Within r2SCAN, Li3Sn (space group Fm-3m, no. 225) (metal: Li, role: anode, start: crystal) is found to have a Li storage capacity down to 0.05 V of 240 mAh/g and a ΔV/V (Li half-cell, discharged to 0.05 V) of 34 %.